Task: estimate the DFT-r2SCAN result for Sb substituting for Ti (site 2 of 2) in D024 TiPd3 in P63/mmc (1 in 12).
Answer: density of electronic states g(E) within roughly 0.4 eV on either side of the Fermi level 0.413 states/eV per atom

Task: estimate the DFT-r2SCAN result for HfSc5N6 in No. 12.
Answer: density of electronic states g(E) within roughly 0.4 eV on either side of the Fermi level 0.122 states/eV per atom

Task: estimate the MS0 result for SnCo2U2 in No. 127 (remark: doubtful).
Answer: density of electronic states g(E) within roughly 0.4 eV on either side of the Fermi level 1.682 states/eV per atom, spin polarization near the Fermi level 57.92 % and largest single-site spin moment (m_max) 1.387 Bohr magnetons

Q: What does DFT-PBEsol give for Al2NiRh in No. 123 (remark: doubtful: the average over energy may be far from the value at the Fermi level itself, and can even change the other way)?
A: The density of electronic states g(E) within roughly 0.4 eV on either side of the Fermi level is 0.486 states/eV per atom.

Task: estimate the HISS result for a neutral Al vacancy in RuAl12 in Im-3 (26-atom cell).
Answer: density of electronic states g(E) within roughly 0.4 eV on either side of the Fermi level 0.230 states/eV per atom

Q: What does optB88-vdW give for CoRhMo2 in No. 47?
A: The density of electronic states g(E) within roughly 0.4 eV on either side of the Fermi level is 0.822 states/eV per atom.

Task: estimate the DFT-HSE06 result for a neutral Ca monovacancy (V_{Ca}) in Ga7Ca2Ge in No. 115 (calculated in a cell of 30 atoms).
Answer: density of electronic states g(E) within roughly 0.4 eV on either side of the Fermi level 0.207 states/eV per atom

Task: estimate the HISS result for Cu3Pd13 in No. 38.
Answer: density of electronic states g(E) within roughly 0.4 eV on either side of the Fermi level 0.708 states/eV per atom

Q: What does DFT-r2SCAN give for Ga substituting for B in Mg2Ir5B2Ge in P4/mbm (1 in 8)?
A: The density of electronic states g(E) within roughly 0.4 eV on either side of the Fermi level is 0.168 states/eV per atom.

Task: estimate the DFT-r2SCAN result for a neutral Si interstitial (Si_{i}) in NiSrSi2 in No. 160 (calculated in a cell of 32 atoms).
Answer: density of electronic states g(E) within roughly 0.4 eV on either side of the Fermi level 0.324 states/eV per atom

Q: What does WC give for a neutral Zr-on-Ru antisite in ZrRuAu2 in P4/mmm (32-atom cell) (remark: doubtful)?
A: The density of electronic states g(E) within roughly 0.4 eV on either side of the Fermi level is 0.421 states/eV per atom.

Q: What does rev-vdW-DF2 give for substitutional vanadium on the Nb site (next to 13 Nb and 1 Pd) in PdNb2 in No. 129 (1 of 16 replaced)?
A: The density of electronic states g(E) within roughly 0.4 eV on either side of the Fermi level is 0.845 states/eV per atom.

Task: estimate the DFT-PBEsol result for a neutral V vacancy (next to 6 Cr, 2 Ru and 6 V) in V4Cr3Ru in Pmmm (32-atom cell).
Answer: density of electronic states g(E) within roughly 0.4 eV on either side of the Fermi level 0.839 states/eV per atom

Q: What does DFT-r2SCAN give for SnNiRhLaAs in No. 129?
A: The density of electronic states g(E) within roughly 0.4 eV on either side of the Fermi level is 0.621 states/eV per atom.

Task: estimate the DFT-r2SCAN result for Co substituting for Cu in SrCuO2 in Cmcm (1 in 8) (remark: doubtful).
Answer: density of electronic states g(E) within roughly 0.4 eV on either side of the Fermi level 0.173 states/eV per atom, spin polarization near the Fermi level -6.36 % and net μ_spin per cell 1.947 Bohr magnetons

Q: What does DFT-r2SCAN give for Hf9Zr3N5F in P-1 (close pair)?
A: The density of electronic states g(E) within roughly 0.4 eV on either side of the Fermi level is 0.518 states/eV per atom and the pair interaction energy (negative = attractive) is -0.051 eV.

Q: What does DFT (LDA) give for a neutral Si monovacancy (V_{Si}) (8-fold site) in Zr5Si4 in No. 193 (calculated in a cell of 36 atoms)?
A: The density of electronic states g(E) within roughly 0.4 eV on either side of the Fermi level is 0.562 states/eV per atom.

Q: What does v2-sregTM give for neutral B at an interstitial site (B_{i}) in Ta2CN in No. 187 (calculated in a cell of 32 atoms)?
A: The density of electronic states g(E) within roughly 0.4 eV on either side of the Fermi level is 0.390 states/eV per atom.

Task: estimate the TM result for substitutional Sn on the Ge site (Sn_{Ge}) (next to 3 Ir) in PdIrMg4Ge2 in No. 187 (25% Sn-doped).
Answer: density of electronic states g(E) within roughly 0.4 eV on either side of the Fermi level 0.212 states/eV per atom

Q: What does r2SCAN+rVV10+SOC give for Ti substituting for Bi (site 2 of 2) in CuBi4Te7 in P-3m1 (1 in 12)?
A: The density of electronic states g(E) within roughly 0.4 eV on either side of the Fermi level is 0.460 states/eV per atom.

Task: estimate the r2SCAN+D3(BJ)-ATM+SOC result for YMg2 in No. 141.
Answer: density of electronic states g(E) within roughly 0.4 eV on either side of the Fermi level 0.866 states/eV per atom

Task: estimate the HISS result for substitutional Tl on the Al site (Tl_{Al}) (next to 2 Al and 10 Pt) in Al3Pt5 in No. 55 (1 of 12 replaced).
Answer: density of electronic states g(E) within roughly 0.4 eV on either side of the Fermi level 0.214 states/eV per atom

Task: estimate the vdW-DF-C09 result for vanadium(II) selenide (VSe) in No. 62.
Answer: density of electronic states g(E) within roughly 0.4 eV on either side of the Fermi level 0.846 states/eV per atom

Task: estimate the DFT-HSE06 result for substitutional Mo on the Zr site (Mo_{Zr}) (site 2 of 2) in AuZr4C2As in No. 187 (1 of 16 replaced).
Answer: density of electronic states g(E) within roughly 0.4 eV on either side of the Fermi level 0.403 states/eV per atom

Task: estimate the optB86b-vdW result for MnFeIrAl in R3m (remark: doubtful).
Answer: density of electronic states g(E) within roughly 0.4 eV on either side of the Fermi level 0.684 states/eV per atom and largest single-site spin moment (m_max) 2.769 Bohr magnetons

Q: What does DFT-r2SCAN give for substitutional Co on the Fe site (Co_{Fe}) in FeMn3Y2Si4 in No. 115 (1 of 4 replaced) (remark: doubtful)?
A: The density of electronic states g(E) within roughly 0.4 eV on either side of the Fermi level is 0.503 states/eV per atom, the spin polarization near the Fermi level is -11.77 %, the net μ_spin per cell is 31.27 Bohr magnetons and the largest single-site spin moment (m_max) is 2.722 Bohr magnetons.

Q: What does DFT-r2SCAN give for WTaN in No. 129?
A: The density of electronic states g(E) within roughly 0.4 eV on either side of the Fermi level is 0.223 states/eV per atom.

Task: estimate the DFT-PBEsol result for substitutional Br on the S site (Br_{S}) (site 1 of 2) in Sc4SeS3 in No. 65 (1 of 12 replaced).
Answer: density of electronic states g(E) within roughly 0.4 eV on either side of the Fermi level 0.538 states/eV per atom

Task: estimate the r2SCAN+rVV10 result for a neutral N interstitial in Ag7Al in P-1 (24-atom cell).
Answer: density of electronic states g(E) within roughly 0.4 eV on either side of the Fermi level 0.253 states/eV per atom

Q: What does HSEsol give for a neutral Y monovacancy (V_{Y}) in In2Y6O in No. 225 (calculated in a cell of 36 atoms)?
A: The density of electronic states g(E) within roughly 0.4 eV on either side of the Fermi level is 0.754 states/eV per atom.

Task: estimate the r2SCAN+D3(BJ)-ATM result for a neutral Mg monovacancy (V_{Mg}) in Rh3Mg3Ge in No. 166 (calculated in a cell of 28 atoms).
Answer: density of electronic states g(E) within roughly 0.4 eV on either side of the Fermi level 0.281 states/eV per atom

Task: estimate the DFT-HSE06 result for Ir5Sc2P2 in No. 123.
Answer: density of electronic states g(E) within roughly 0.4 eV on either side of the Fermi level 0.247 states/eV per atom